Calculated properties

r2SCAN+SOC run on ordered Cs0.25Rb0.75Br2 (space group No. 8) finished: E_f = -1.5 eV per atom
r2SCAN run on Rb2PdHg2Cl8 (space group No. 12) finished: average high-frequency dielectric constant = 3.193, static refractive index n(0) averaged over directions = 1.787
SevenNet-0 (machine-learned potential) run on ordered CGe0.5Si3.5 (space group No. 160) finished: atomic volume = 16 Å³/atom
PBEsol run on TaZrC2 (space group No. 59) finished: Debye temperature from elastic wave velocities = 636.9 K
PET-MAD-S 1.6 (machine-learned potential) run on Li3Sc3Ag3Al2Ga (space group No. 44) finished: atomic volume = 17 Å³/atom
PBEsol run on Ta2P3 (space group No. 187) finished: E_f = -0.7 eV per atom
optB88-vdW run on CaMgLa2 (space group No. 225) (remark: without LO-TO splitting) finished: top zone-centre optical mode = 177 cm⁻¹
PBEsol run on KLiWO4 (space group No. 82) finished: E_f = -2.3 eV per atom